First-principles data

PET-OMat-S (machine-learned potential) predicts that MoN₂Ti [P6̄, No. 174] (-0.8% biaxial strain in the (0001) plane) has an energy relative to the unstrained cell of 2.411 meV/atom and a mean in-plane stress, positive in tension of -4.682 GPa.

SevenNet-l3i5 (machine-learned potential) predicts that gamma′-CFe₄ (+3% uniaxial strain along [111], other dimensions held) has an energy relative to the unstrained cell of 8.813 meV/atom and a uniaxial stress, positive in tension of 9.020 GPa.

PBEsol predicts that Al₃GaIn₂N₆ [Cm, No. 8] (+2.4% uniaxial strain along [100], other dimensions held) has an energy relative to the unstrained cell of 6.162 meV/atom and a uniaxial stress, positive in tension of 6.887 GPa.

PBEsol gives TiWO5 [Amm2] (+1.2% biaxial strain in the (001) plane) an energy relative to the unstrained cell of 5.775 meV/atom and a mean in-plane stress, positive in tension of 6.157 GPa.

PBEsol gives Co2InSb [P21] (-1.5% uniaxial strain along [001]) an energy relative to the unstrained cell of 1.534 meV/atom and a uniaxial stress, positive in tension of -2.152 GPa.

PET-MAD-S 1.6 (machine-learned potential) gives ordered TiGe₀.₂₅Si₁.₇₅ [C2, No. 5] (-1.2% uniaxial strain along [010]) an energy relative to the unstrained cell of 1.634 meV/atom and a uniaxial stress, positive in tension of -3.137 GPa.

PET-OMat-S (machine-learned potential) gives ordered AlAs₀.₂₅Sb₀.₇₅ [Cm, No. 8] (-1.5% biaxial strain in the (010) plane) an energy relative to the unstrained cell of 4.583 meV/atom and a mean in-plane stress, positive in tension of -1.710 GPa.

SevenNet-l3i5 (machine-learned potential) gives CdO₆Si₂Sn [C2/c, No. 15] (+1.2% biaxial strain in the (001) plane) an energy relative to the unstrained cell of 1.718 meV/atom and a mean in-plane stress, positive in tension of 1.655 GPa.

MACE-MPA-0 (machine-learned potential) predicts that Bi₃Sb [Pm, No. 6] (+0.75% uniaxial strain along [001]) has an energy relative to the unstrained cell of 0.263 meV/atom and a uniaxial stress, positive in tension of 0.300 GPa.

MACE-MPA-0 (machine-learned potential) gives B₂SiV₅ T2 phase (+1% uniaxial strain along [001]) an energy relative to the unstrained cell of 1.134 meV/atom and a uniaxial stress, positive in tension of 3.175 GPa.

PET-MAD-S 1.6 (machine-learned potential) predicts that In₄SSeTe₂ [I4̄m2, No. 119] (+4.5% biaxial strain in the (001) plane, other dimensions held) has an energy relative to the unstrained cell of 29.83 meV/atom and a mean in-plane stress, positive in tension of 3.435 GPa.

PBEsol predicts that a nanosheet of OPb (+0.5% uniaxial strain along a shortest lattice vector) has an energy relative to the unstrained cell of -0.009 meV/atom and a uniaxial stress, positive in tension of -0.010 N/m.

r²SCAN predicts that Al₂GaInSe₆ [Cm, No. 8] (+2.4% biaxial strain in the (001) plane) has an energy relative to the unstrained cell of 7.951 meV/atom and a mean in-plane stress, positive in tension of 1.876 GPa.

SevenNet-0 (machine-learned potential) predicts that Cd₂Mg₂O₇Zn₃ [R3m, No. 160] (-1.2% biaxial strain in the (0001) plane) has an energy relative to the unstrained cell of 2.228 meV/atom and a mean in-plane stress, positive in tension of -2.210 GPa.

PBE gives AgCu₂Sn [Pm, No. 6] (+2.4% uniaxial strain along [001]) (remark: doubtful) an energy relative to the unstrained cell of 1.005 meV/atom.

MACE-MPA-0 (machine-learned potential) predicts that ordered KCl₀.₅Br₀.₅ [R3̄m, No. 166] (+0.5% biaxial strain in the (0001) plane) has an energy relative to the unstrained cell of 0.154 meV/atom and a mean in-plane stress, positive in tension of 0.138 GPa.